Simulation summary

HfGeO4 (space group P2/c) was studied in PW91 (remark: doubtful), where its hole effective mass mh* harmonically averaged over directions equals 2.704 m₀.

Within r2SCAN, a (010) film of CsRb (about 13 Å thick (on the ordered crystal's own axes)) is found to have a workfunction of 2.16 eV.

The (11-20) surface of ferroelectric LiTaO3 (space group R3c) (10.3 Å film) was studied in PBEsol, where its electron affinity equals 3.33 eV.

Within HSE06@PBE, Al4GaInN6 (space group Cm) is found to have a calculated energy gap of 3.52 eV.